Simulation summary

According to r2SCANh, Ag16SnSi7S24 in P1 has a formation energy of -0.48 eV/atom.

At the r²SCAN level, Cu6TaNbSe8 in F-43m, cubic shows a static permittivity εs in the screened Coulomb potential of a point charge of 7.0.

According to HSE, Zn2TeO5 in C2/c has a computed direct band gap of 3.36 eV, a computed band gap including spin-orbit coupling of 3.20 eV, a ρ_calc of 6.26 g/cm³ and a ΔE vs. competing phases of 22 meV/atom.

At the r²SCAN level, RbPt5Ge2 in P4/mmm, tetragonal shows a formation energy of -0.26 eV/atom.